## SiH3SiHSiH3 adsorbed on Si-terminated PtSi(011) (axes b < a < c) precovered with 15.8 Si per nm², 1.58 nm² cell
rev-vdW-DF2 results
remark: the surface itself rearranges; the layer rearranges into a lower form than its reference; the search may have missed a lower arrangement of the layer
shortest bond from adsorbate Si to surface Si: 2.35 Å
longest Si-H bond length within the adsorbate: 1.50 Å
Si-Si bond length within the adsorbate: 2.35 Å

## SiH2Cl adsorbed on Si-terminated tetragonal WSi2(112) precovered with 4.0 N(CH3)2 per nm², 1.24 nm² cell
rev-vdW-DF2 results
shortest bond from adsorbate Si to surface Si: 2.36 Å
Si-H bond length within the adsorbate: 1.49 Å
Si-Cl bond length within the adsorbate: 2.12 Å

## SiH3SiHSiH3 on the Si-terminated tetragonal MoSi2(112) surface at an initial F coverage of 14.5 atoms/nm², surface cell area 1.24 nm²
rev-vdW-DF2 results
remark: the surface itself rearranges; the layer rearranges into a higher form than its reference, and a lower one may exist; the layer has a lower arrangement that the search missed; may include a further rebuilding of the surface
shortest bond from adsorbate Si to surface Si: 2.41 Å
longest Si-H bond length within the adsorbate: 1.52 Å
longest Si-Si bond length within the adsorbate: 2.36 Å

## SiH3SiHSiH3 adsorbed on Co/Si-terminated CoSi(100) precovered with 13.7 Si per nm², 1.17 nm² cell
rev-vdW-DF2 results
shortest bond from adsorbate Si to surface Si: 2.35 Å
longest Si-H bond length within the adsorbate: 1.50 Å
Si-Si bond length within the adsorbate: 2.35 Å

## atomic Si adsorbed on Si-terminated IrSi(011) (axes b < a < c) precovered with 7.6 Si per nm², surface cell area 1.57 nm²
rev-vdW-DF2 results
shortest bond from adsorbate Si to surface Si: 2.37 Å